First-principles data

Task: estimate the DFT (r2SCAN) result for tetragonal Co2GaHf [P4/mmm] ((001) biaxial strain, ε = -3%).
Answer: lowest zone-center optical phonon frequency (negative if imaginary) 110.0 cm-1

Task: estimate the PET-MAD-S 1.6+D3(BJ) (machine-learned potential) result for InGa2Al3Sb6 [P3m1] (+1% biaxial strain in the (11-20) plane).
Answer: lowest zone-center optical phonon frequency (negative if imaginary) 27.38 cm-1